Calculated properties

Within r²SCAN+rVV10, InAlTe₂ (indium aluminum telluride) (R3m, #160) is found to have a shear modulus of 15 GPa and a tensile modulus of 38 GPa. Mn₃CrO₄ (manganese chromium oxide) (Cmmm, #65) was studied in r²SCAN+U, where its shear modulus equals 62 GPa and its tensile modulus equals 163 GPa. Within r²SCAN+rVV10, Ag₂HgSnTe₂Se₂ (C2, #5) is found to have a shear modulus of 12 GPa and a tensile modulus of 33 GPa. Within DFT-r2SCAN, Y2Zr3Ru2 (C2/c) is found to have a shear modulus of 26 GPa and a tensile modulus of 71 GPa. Within DFT-r2SCAN, Sr2Y3N3H4 (I4/mmm) is found to have a shear modulus of 69 GPa and a tensile modulus of 164 GPa. Mg₃BiN (magnesium bismuth nitride) (P6₃/mmc, #194) was studied in DFT-r2SCAN, where its shear modulus equals 48 GPa and its tensile modulus equals 118 GPa. Within r²SCAN+rVV10, LaInBiAs (lanthanum indium bismuth arsenide) (P2₁/m, #11) is found to have a shear modulus of 32 GPa and a tensile modulus of 81 GPa. WAs₂Te₂ (R3m, #160) was studied in r²SCAN+D4, where its shear modulus equals 24 GPa and its tensile modulus equals 59 GPa. Within DFT-PBEsol, TaGeAs (P4/nmm, #129) is found to have a shear modulus of 101 GPa and a tensile modulus of 251 GPa. Within DFT-r2SCAN, the Li-Mg-Cu-Ga compound LiMgCuGa (P6₃mc, #186) is found to have a shear modulus of 34 GPa and a tensile modulus of 85 GPa. Within DFT-r2SCAN, LiCaPO₄ (P31c, #159) is found to have a shear modulus of 42 GPa and a tensile modulus of 96 GPa. Within DFT-PBEsol, Th₅Sn₃B (thorium tin boride) (P6₃/mcm, #193) is found to have a shear modulus of 48 GPa and a tensile modulus of 121 GPa. Within DFT-r2SCAN, BaB₆O₁₀ (P2₁, #4) is found to have a shear modulus of 140 GPa and a tensile modulus of 332 GPa. Within DFT-r2SCAN, Sn2GeRuS4 (Cmc21) is found to have a shear modulus of 26 GPa and a tensile modulus of 65 GPa. Within DFT-r2SCAN, Ca₃Al₂Ge₃O₁₂ (C2, #5) is found to have a shear modulus of 60 GPa and a tensile modulus of 154 GPa. Within DFT-r2SCAN, Zn₄Sn₃O₁₀ (zinc tin oxide) (P4̄2₁m, #113) is found to have a shear modulus of 68 GPa and a tensile modulus of 178 GPa.